## B4C (#8), selenium replacing carbon (Se(C)), Wyckoff 2a site, 6-fold coordinated by B, mean neighbour distance 1.74 Å
HSE06 results
distance from the Se atom to its nearest neighbour, B (charge +2): 1.89 Å
displacement of the Se atom from the lattice site (charge +2): 0.16 Å
distance from the Se atom to its nearest neighbour, B (charge 0): 1.87 Å
displacement of the Se atom from the lattice site (charge 0): 0.58 Å
distance from the Se atom to its nearest neighbour, B (charge -2): 1.91 Å
displacement of the Se atom from the lattice site (charge -2): 0.77 Å

## a-In–Ga–Zn–O with cation ratio In:Ga:Zn = 1:3:6, H atom (neighbours Ga at 1.64 Å (which has 3 O), Zn at 2.11 Å (3 O); nearest O at 2.62 and 2.77 Å) at an O vacancy holding one H (charge +1; as H on metal; the missing O was bonded to 1 Ga and 3 Zn; nearest metals Ga at 1.8 Å, Zn at 2.0 Å, Zn at 2.3 Å, Zn at 2.8 Å and Ga at 3.4 Å)
r²SCAN results
remark: such values missed their lab check, which had only other elements; a learned potential made the glass
quadrupole coupling C_Q of ²H: 0.067 MHz
field-gradient asymmetry η: 0.04

## α-Al2O3, germanium–fluorine complex (Ge(Al)–F(O)), charge -1, spin 1/2, about C1 symmetry, nucleus: F with 3 Al at 1.80 to 2.02 Å, part of the defect, 2.24 Å from the atom with the most spin
HSE06 results
remark: this charge is never the stable one
net spin on the atom (in its Voronoi cell): 0.018 electrons
net s spin on the atom (in its PAW sphere): -0.001 electrons
net p spin on the atom (in its PAW sphere): 0.003 electrons

## Ru2Al3 (I4/mmm), Br trapped at a vacancy of Ru, Br next to 4 Ru and 5 Al, one Al atom moved from its own site to a site of Ru, including the vacancy's formation, Br taken from Br2 gas, removed Ru referred to the pure element
PBEsol on rescaled r2SCAN geometries results
remark: not checked against measurements
solution energy (without zero-point energy): 3.60 eV
solution energy (with zero-point energy from r2SCAN): 3.63 eV

## Mo3Si (#223), Re impurity, rich limits from the elemental reference phases or the onset of spontaneous vacancy formation, neglecting secondary compound phases
PBEsol on r2SCAN geometries results
remark: the same calculation in r2SCAN missed its lab check
equilibrium activation energy of diffusion by Mo vacancies, from its most stable site (Mo-rich): 5.21 eV
equilibrium activation energy of diffusion by Mo vacancies, from its most stable site (Si-rich): 4.72 eV

## β-Si3N4(0001) with NH2 and NH coverages of 6.0 and 6.0 nm⁻², etch step (*N)2SnF2 + HCl(g) → (*N)SnClF2 + *NH (HCl breaking the Sn-N back bond; once the site has reacted with 1 HF; Sn in place of the reacting Si atom; the site also has a dative bond to *NH2), cell area 1.50 nm²
HSE06-D3(BJ)//r2SCAN+rVV10 with a ωB97M-V cluster correction results
remark: not checked against measurements; a proton is already shared or passed in the adsorbed state
adsorption energy before reaction (negative if bound): -1.08 eV

## Sc-substituted polar orthorhombic Hf0.75Zr0.25O2 with Sc on 12.5% of cation sites and 3.12% of the O sites vacant to compensate it, stress-free boundary conditions, one quasirandom Hf21Zr7Sc4O62 simulation cell, whole-cell polarization switching that swaps polar and spacer layers
HSE06 on r2SCAN+rVV10 geometries results
theoretical band gap (at the transition state): 5.54 eV

## a single Y adatom on Ru(0001), with a full layer of H in fcc hollows
transition-state theory on rev-vdW-DF2 with r2SCAN+rVV10's prefactor results
remark: the same calculation in r2SCAN+rVV10 missed its lab check on barriers; the adatom is metastable, as it's lower once it enters or rearranges the surface
rate per path of hopping in the easiest direction (25 °C): 3600 s⁻¹
rate per path of hopping in the easiest direction (100 °C): 200000 s⁻¹
rate per path of hopping in the easiest direction (250 °C): 1.9e+07 s⁻¹
rate per path of hopping in the easiest direction (400 °C): 2.5e+08 s⁻¹

## monoclinic ZrO2, iridium replacing zirconium (Ir(Zr)), M_tot = 2 μ_B at q = +1, M_tot = 1 μ_B at q = 0
HSE06 results
remark: the spin is unsure; from an extrapolated curve; such barriers missed their lab check, and real ones can be far lower
classical capture barrier from the configuration-coordinate curves (electron capture at charge +1): 2.22 eV

## (101)-oriented alpha-cristobalite SiO2 with 4.9 Q3 Si-OH surface sites per nm², band of the rock of CH3 bonded to N (the highest in wavenumber of 3 such; 3 modes per cell) at the reacting site after the step Hf-O-H* + Hf(NMe2)4 → Hf-O-Hf(NMe2)3* + HNMe2 (earlier: HfCl4 binds at O-H and loses Cl as HCl, then H2O replaces the grafted group's Cl with OH, releasing HCl (three times)), 1.6 nm² surface cell
r2SCAN+rVV10 results
remark: the product may have lower forms
share of the named motion in the band: 67 %

## β-Ga2O3 (C2/m), Co on Ga's site, on the Ga site with 6 O neighbours at a mean 2.00 Å, net spin 2 μB at charge 0 and 3 μB at charge -1, in a metastable form at charge 0
DD-r2SCAN results
remark: a lower electronic state was found; the host also self-traps holes; such barriers missed their lab check, and real ones can be far lower
Marcus capture barrier (hole capture at charge -1): 0.36 eV

## hydroxylated m-HfO2(-111) with 2.3 terminal and 2.3 bridging OH groups per nm², band of the O-H stretch of hydrogen-bonded OH bonded to two Hf (the higher in wavenumber of 2 such; one mode per cell) at the reacting site after the step O-H* + Si(nPr)Cl3 → O-Si(nPr)Cl2* + HCl, 1.3 nm² surface cell
PBEsol results
remark: not checked against measurements; the product may have lower forms
infrared intensity (per cell, field normal to the surface): 52 km/mol

## ordered Ga0.125Al0.875N (#8), iridium replacing aluminum (Ir(Al)), ordered compound, not a random alloy, Wyckoff site 4b, 4 × N at d_avg = 1.89 Å
HSE06 results
remark: spin-orbit coupling matters here, and is left out; less sure for a partly filled d or f shell; a charge may not be stable; the host's gap may be too narrow
transition level above valence band (-2/-3): 4.93 eV
transition level below conduction band (-2/-3): 0.29 eV

## wurtzite GaN (P63mc), Li on Ga's site next to interstitial Li, charge 0, spin 1/2, about Cs symmetry, nucleus: Ga with 4 N at 1.91 to 1.97 Å and 1 Li at 2.62 Å, 1.97 Å from the atom with the most spin, mean of 2 alike
DD-PBE0 on HSE06 geometries results
remark: the isotropic part lacks core polarization
isotropic ⁶⁹Ga hyperfine coupling a: -88.4 MHz
axial ⁶⁹Ga hyperfine coupling b (A∥ = a + 2b): 2.06 MHz

## the aqueous oxidation of the Ge-Ge bond of GeH2(OH)-GeH3 (a cluster model of germanium) by H2O2 with NH3, 3 further explicit waters, etchant at 1 mol/L, its parts already together, one-step oxidation
ωB97M-V/C-PCM//B3LYP-D4 results
remark: this method missed its lab check; the change with temperature is unreliable; ωB97M-V's barriers for Ge and SiGe are far above those from measured etch rates
log10 of the Eyring rate per bond in s⁻¹ (80 °C, 1 mol/L of preassociated etchant): -4.8

## an O vacancy near the interface of HfO2/SiO2 on Si(110), 0.1 Å into the amorphous HfO2 from interface 2, the first interface of SiO2 with HfO2, at a site bonded to 2 Hf + 1 Si
TASK results
remark: one site in one model; shallow levels aren't counted; a nearby site is lower; a lower state of another sort isn't counted; a lower structure may be missing
stable charge with the Fermi level at the VBM of Si: 2 e
stable charge with the Fermi level at the CBM of Si: 0.00 e

## Hf(CH3O)3(HCHO) + CH4 abstraction channel of the gas-phase Hf(CH3O)4 + CH3 reaction
transition-state theory with Eckart tunneling on ωB97M-V//ωB97X-D3(BJ) results
remark: not checked against measurements
log10 of the rate constant in cm³ molecule⁻¹ s⁻¹ (100 °C, high-pressure limit): -18.0
log10 of the rate constant in cm³ molecule⁻¹ s⁻¹ (200 °C, high-pressure limit): -17.0
log10 of the rate constant in cm³ molecule⁻¹ s⁻¹ (300 °C, high-pressure limit): -16.2
log10 of the rate constant in cm³ molecule⁻¹ s⁻¹ (400 °C, high-pressure limit): -15.6

## InP, vacancy–beryllium complex (V(P)–Be(In)), charge 0, Cs symmetry, atom: the defect's Be, with 3 P as neighbours
r²SCAN results
on-site force constant (stiffest axis, with all other atoms held): 8.81 eV/Å²
on-site force constant (middle axis, with all other atoms held): 8.74 eV/Å²
on-site force constant (softest axis, with all other atoms held): 3.34 eV/Å²

## CdTe, gold replacing cadmium (Au(Cd)), M_tot = 1 μ_B at q = 0, M_tot = 0 μ_B at q = -1
r²SCAN results
remark: such values missed their lab check
emission width at 0 K (electron capture at charge 0): 0.09 eV
emission width at 0 K (hole capture at charge -1): 0.08 eV

## Ta4N3 (I4/mmm), Na on Ta's site, vacancy-ordered rock-salt structure, the lowest of the inequivalent sites
RPBE on r2SCAN geometries results
remark: not checked against measurements
solution energy (against bulk Na and bulk Ta): 0.74 eV

## the reaction CCHCHCHCHC* → CCHCHCHCC* + H* on Ir(100)
harmonic transition-state theory on rev-vdW-DF2 results
remark: this method missed its lab check on barriers
log10 of the forward rate constant in s⁻¹ (200 °C): 8.8
log10 of the forward rate constant in s⁻¹ (300 °C): 9.6
log10 of the forward rate constant in s⁻¹ (400 °C): 10.1
log10 of the backward rate constant in s⁻¹ (300 °C, per site at unit coverages): 5.6

## 4H-SiC (#186), fluorine–magnesium complex (F(i)–Mg(Si)), 4H polytype, charge 0, Cs symmetry, local vibrational mode: the highest of 6, mostly of atoms other than the defect's F and Mg
PBEsol at r2SCAN's lattice results
remark: may lie within the host's longitudinal optical band
harmonic wavenumber: 953 cm-1

## HfZrO4 (Pc), La on Zr's site next to Ti on Hf's site, polar orthorhombic phase, Hf and Zr in alternate (001) planes, charge 0, spin 1/2, about C1 symmetry, nucleus: Zr with 7 O at 2.03 to 2.29 Å, 2.17 Å from the atom with the most spin
r2SCAN on HSE06 geometries results
remark: a lower, rearranged state exists
quadrupole coupling eQVzz/h of ⁹¹Zr: 34.6 MHz
net spin on the atom (in its Voronoi cell): -0.014 electrons

## non-crystalline In-Ga oxide of metal composition In:Ga = 2:1, O atom (bonded to 2 In and 1 Ga; 2.79 Å from the defect) at an O vacancy (charge 0; the missing O was bonded to 2 In and 1 Ga; nearest metals Ga at 1.5 Å, In at 1.9 Å, In at 2.4 Å, In at 3.2 Å and Ga at 3.3 Å)
HSE06 on r2SCAN geometries results
remark: such values missed their lab check; a learned potential made the glass
quadrupole coupling C_Q of ¹⁷O: 5.56 MHz

## interstitial C at the Σ5 (310)[001] symmetric tilt grain boundary in θ-CuAl2, one solute per 0.91 nm² of boundary area
RPBE results
remark: not checked against measurements; on the faces it's nearly two separate defects; the fracture surfaces are metastable
Rice-Wang change in the work of separation per solute atom (negative if embrittling) (solute at its most stable site on either fracture surface): -0.41 eV

## amorphous Ga-Zn oxide (Ga:Zn = 5:1), Ga atom (bonded to 5 O at 1.89 to 1.99 Å), defect-free, quenched sample 4
r2SCAN with semicore states results
remark: such values missed their lab check; a learned potential made the glass
quadrupole coupling C_Q of ⁷¹Ga: 9.3 MHz

## reaction RuCp2* → Ru(Cp)* + (Cp)* on Al/Ru-terminated RuAl(110)
harmonic transition-state theory on RPBE//rev-vdW-DF2 results
remark: the path may rise further; only an estimate, as no saddle converged
log10 of the backward rate constant in s⁻¹ (300 °C, per site at unit coverages): -17.5
log10 of the reaction probability per collision from the gas (300 °C): -25.7

## a-In–Ga–Zn–O with cation ratio In:Ga:Zn = 1:3:2, Ga atom (neighbours O at 1.87, 1.91, 1.94 and 1.96 Å; H at 1.82 Å; nearest metal Zn at 3.11 Å; 1.82 Å from the defect) at interstitial H (charge -1; as H on metal; nearest metals Ga at 1.8 Å, In at 2.1 Å, Ga at 2.5 Å, Zn at 2.6 Å and Ga at 2.6 Å)
HSE06 on r2SCAN geometries results
remark: such values missed their lab check; a learned potential made the glass; usually not the lowest form at this charge
quadrupole coupling C_Q of ⁷¹Ga: 16.9 MHz
field-gradient asymmetry η: 0.44

## gas-phase ligand exchange Nb((CH3)3CN)(N(CH3)2)3 + Al(CH3)2Cl → Nb((CH3)3CN)(N(CH3)2)2Cl + Al(N(CH3)2)(CH3)2
ωB97X-D3(BJ) results
Nb-N distance (reacting bond in the first reactant): 2.00 Å
Nb-N Mayer bond order (reacting bond in the first reactant): 0.85
Hirshfeld charge on the Nb in the first reactant: 0.78 e
Al-Cl distance (reacting bond in the second reactant): 2.11 Å
Al-Cl Mayer bond order (reacting bond in the second reactant): 1.14
Hirshfeld charge on the Al in the second reactant: 0.58 e

## a-La2Si2O7, reaction Si-O + H2 → Si-H + H-O of one molecule with one Si-O bond, attack at Si with 4 O nearest neighbors, breaking a typical 1.61 Å bond to O, which has 1 Si and 2 La neighbors and bond angles of 95° and 139° with that bond
r2SCAN+rVV10 results
remark: a learned potential made the glass; other bonds change too; the attacked bond doesn't fully break
zero-point correction to the transition-state energy (relative to the free gas and the empty glass): 0.14 eV
zero-point correction to the reaction energy (from the free gas and the empty glass): 0.25 eV

## clean (111) surface of aluminum, band of the C-C stretch of CH bonded to two C (mixed with the bend of CH bonded to Al and two C; bend of CH bonded to two C and Ru; the 4th highest in wavenumber of 4 such; one mode per cell) at the reacting site after the step RuCp2 → Ru(C5H5)* + C5H5*, 1.1 nm² surface cell
rev-vdW-DF2 results
remark: not checked against measurements; the product may have lower forms
infrared intensity (per cell, field normal to the surface): 0.0 km/mol

## Si2H6* dissociation to 2 SiH3* on Mo(321) pre-covered with 6.3 Br atoms/nm², supercell area of 1.11 nm²
rev-vdW-DF2 results
remark: this method missed its lab check on clean surfaces' barriers; the barrier may be far too high, as the path may not begin at the reactant's lowest pose; the layer rearranges into a higher form than its reference, and a lower one may exist; only an estimate, as no saddle converged
energy of the transition state relative to the gas-phase reactant: -0.28 eV